Simulation summary

We ran r2SCAN meta-GGA on Y3RuAl3 in C2/m and found that its spectral extent of optical hyperbolicity is 0.00 eV and its mean ε2 over 800–2500 nm (interband only, no Drude term) is 39.
When MgCrP2O7 in P-1 is calculated with r²SCAN+U, the opposite-spin valence band edge below the VBM is 2.33 eV and the conduction band edge splitting ΔEc between spin channels is 1.25 eV.
We ran r2SCAN meta-GGA on Mg3RhPd in Cmcm and found that its CIE 1976 lightness is 81, its CIELAB a* is -1, its CIE 1976 b* coordinate is 7 and its CIELAB chroma C* is 7.
We ran r2SCAN meta-GGA on Mg2Pd4BiSb in R-3m and found that its magnitude of the Bi quadrupole coupling constant is 25.6 MHz, its highest nuclear quadrupole resonance frequency of bismuth is 4.26 MHz, its principal EFG component Vzz at the Sb site is -2.06 ×10²¹ V/m², its EFG asymmetry (Sb) is 0.00, its magnitude of the Sb quadrupole coupling constant is 27.0 MHz and its highest nuclear quadrupole resonance frequency of antimony is 8.11 MHz.
We ran r2SCAN meta-GGA on Yb5CuSn3 in P63/mcm and found that its Yb 5d partial density of states at the Fermi level per eV per Yb atom is 0.47, its Yb 4f partial density of states at the Fermi level per eV per Yb atom is 2.97, its Cu 3d partial density of states at the Fermi level per eV per Cu atom is 0.12, its Sn 5s partial density of states at the Fermi level per eV per Sn atom is 0.013 and its Sn 5p partial density of states at the Fermi level per eV per Sn atom is 0.61.
When C6H6ClO2PSn in P-1 is calculated with r²SCAN+rVV10, the principal EFG component Vzz at the Sn site is -22.3 ×10²¹ V/m², the EFG asymmetry (Sn) is 0.18, the principal EFG component Vzz at the P site is -2.39 ×10²¹ V/m², the EFG asymmetry (P) is 0.32, the principal EFG component Vzz at the Cl site is 9.59 ×10²¹ V/m² and the EFG asymmetry (Cl) is 0.15.
When Bi3Sb2 in Cm is calculated with r²SCAN+rVV10, the C46 is -13.7 GPa.
We ran r2SCAN meta-GGA on La7Pd3 in P63mc and found that its La–Pd nearest-neighbor distance is 2.96 angstrom.